DFT results

| Crystal | Symmetry | System | Method | Remark | Average defect scattering rate of 2 THz phonons from mass contrast alone [ns⁻¹] | Average defect scattering rate of 3 THz phonons from mass contrast alone [ns⁻¹] | Average defect scattering rate of 4 THz phonons from mass contrast alone [ns⁻¹] | Average defect scattering rate of 6 THz phonons from mass contrast alone [ns⁻¹] | Average defect scattering rate of 8 THz phonons from mass contrast alone [ns⁻¹] | Average defect scattering rate of 12 THz phonons from mass contrast alone [ns⁻¹] |
|---|---|---|---|---|---|---|---|---|---|---|
| 3C-SiC | F-43m | Al on Si's site, charge -1, no free-carrier scattering, 1e20 defects/cm³ | r2SCAN + T-matrix and Boltzmann transport | this method missed its lab check on dopants that give free carriers | 0.00010 | 0.00055 | 0.0019 | 0.013 | 0.075 | 0.39 |
| α-Al2O3 | R-3c | Ge on Al's site, charge +1, no free-carrier scattering, 1e20 defects/cm³ | r2SCAN + T-matrix and Boltzmann transport | this method missed its lab check on dopants that give free carriers | 0.24 | 1.6 | 8.0 | 140 | 87 | 39 |